Computed values

Compound & Case & Theory & Remark & Result \\
\hline
BuPO3H2 adsorbed on amorphous SiO2 with 2.1 OSiMe3 and 2.1 OH per nm² & coverage 0.69 per nm², intact & ωB97M-V//r2SCAN+rVV10 & not checked against measurements; one small patch, and a learned potential made the glass; the surface is metastable, as it has a lower form & adsorbate binding energy E$_{b}$ (more negative = stronger binding) -1.46 eV \\
acetic acid on the clean GaN(10-10) surface & molecular adsorbate, areal density 1.01 nm⁻² & RPBE-D3//r2SCAN+rVV10 & not checked against measurements; at best metastable, as a reacted form is lower in r2SCAN+rVV10 & adsorbate binding energy E$_{b}$ (more negative = stronger binding) -1.16 eV \\
SiMe3(NMe2) adsorbed on Si(100)-(2×1), with one Cl on each dimer atom & molecular adsorbate, areal density 0.85 nm⁻² & RPA@PBEsol//r2SCAN+rVV10 & not checked against measurements & adsorbate binding energy E$_{b}$ (more negative = stronger binding) -0.32 eV \\
SiPh(OMe)3 adsorbed on amorphous Al2O3 with 7.2 OH per nm² & molecular adsorbate, areal density 0.45 nm⁻² & rev-vdW-DF2//r2SCAN+rVV10 & not checked against measurements; one small patch, and a learned potential made the glass; the surface is metastable, as it has a lower form & adsorbate binding energy E$_{b}$ (more negative = stronger binding) -1.47 eV \\
H$_{2}$O surface species on a RuAl(100) slab with aluminum termination & - & r2SCAN+rVV10//rev-vdW-DF2 & the same calculation in rev-vdW-DF2 missed its lab check & adsorption energy ΔE$_{ads}$ (exothermic negative) -0.69 eV \\
SiH3(NMe2) adsorbed on AlN(0001), with NH2 on three in four of the top Al atoms and NH3 on the rest & molecular adsorbate, areal density 1.00 nm⁻² & RPBE-D3//r2SCAN+rVV10 & not checked against measurements; the slab has an unscreened polarization field & adsorbate binding energy E$_{b}$ (more negative = stronger binding) -0.51 eV \\
WCl$_{5}$ on hydroxylated rutile SnO$_{2}$ (110) with 4.7 on-top OH and 4.7 bridging OH groups per nm² & molecular adsorbate, areal density 0.78 nm⁻² & RPBE-D3//r2SCAN+rVV10 & not checked against measurements; the gap nearly closes, so it's sensitive to the cell and method; depends on the slab's thickness; a bond of the surface opens & adsorbate binding energy E$_{b}$ (more negative = stronger binding) -2.09 eV \\
Hhfac adsorbed on Ir(211) & Hhfac: hexafluoroacetylacetone (enol) & r2SCAN+rVV10//rev-vdW-DF2 & the same calculation in rev-vdW-DF2 missed its lab check & adsorption energy ΔE$_{ads}$ (exothermic negative) -3.05 eV; formation energy (gas-phase reference states: H$_{2}$O, CH$_{4}$, HF, H$_{2}$) 7.51 eV \\
Al(N(CH3)2)Br2 adsorbed on Al-terminated Al3Ti(110) & - & r2SCAN+rVV10//rev-vdW-DF2 & the same calculation in rev-vdW-DF2 missed its lab check & adsorption energy ΔE$_{ads}$ (exothermic negative) -2.69 eV; E$_{form}$ (ref. Al(s), HBr(g), CH$_{4}$(g), NH$_{3}$(g), H$_{2}$(g)) -3.06 eV \\
SiCl$_{2}$I$_{2}$ surface species on a NbSi$_{2}$(10-12) slab with silicon termination & - & r2SCAN+rVV10//rev-vdW-DF2 & the same calculation in rev-vdW-DF2 missed its lab check & adsorption energy ΔE$_{ads}$ (exothermic negative) -0.69 eV; formation energy (gas-phase reference states: HCl, SiH$_{4}$, HI, H$_{2}$) -3.67 eV \\
c-CH$_{2}$CH$_{2}$CH$_{2}$CH$_{2}$CH$_{2}$CH$_{2}$CHCH/Cu(111) & - & r2SCAN+rVV10//rev-vdW-DF2 & the same calculation in rev-vdW-DF2 missed its lab check & adsorption energy ΔE$_{ads}$ (exothermic negative) -1.09 eV; formation energy referenced to gas-phase CH$_{4}$ and H$_{2}$ 6.64 eV \\
adsorbed HCOOH on Mo(110) with preadsorbed Cl at 8.0 atoms/nm² & simulation cell of 1.12 nm² in the surface plane & optB88-vdW//rev-vdW-DF2 & the same calculation in rev-vdW-DF2 missed its lab check on clean surfaces & adsorption energy ΔE$_{ads}$ (exothermic negative) -0.46 eV; change in adsorption energy relative to the clean surface (positive = weaker binding) 1.26 eV \\
MoO$_{2}$Br$_{2}$ adsorbed on the silicon-terminated (112) face of tetragonal MoSi$_{2}$ already covered with 12.1 oxygen atoms per square nanometer & simulation cell of 1.24 nm² in the surface plane & rev-vdW-DF2 & this method missed its lab check on clean surfaces; the surface itself rearranges; the layer rearranges into a higher form than its reference, and a lower one may exist; it may split as it lands; the layer has a lower arrangement that the search missed; may include a further rebuilding of the surface & adsorption energy ΔE$_{ads}$ (exothermic negative) -1.56 eV \\
MoOCl4 adsorbed on 4H-SiC(0001), with one OH on each top Si atom & coverage 1.02 per nm², intact & r2SCAN+rVV10 & not checked against measurements; the gap nearly closes, so it's sensitive to the cell and method; an idealized termination & adsorbate binding energy E$_{b}$ (more negative = stronger binding) -0.58 eV \\
HNEt2 adsorbed on β-Si3N4(0001) with 6.0 NH2 and 6.0 NH per nm² & molecular adsorbate, areal density 0.67 nm⁻² & r2SCAN+rVV10 & not checked against measurements & adsorbate binding energy E$_{b}$ (more negative = stronger binding) -0.49 eV \\
SiH$_{2}$ on clean Ge(100)-p(2×2) with buckled dimers & molecular adsorbate, areal density 0.78 nm⁻² & r2SCAN+rVV10 & this method missed its lab check & adsorbate binding energy E$_{b}$ (more negative = stronger binding) -3.21 eV \\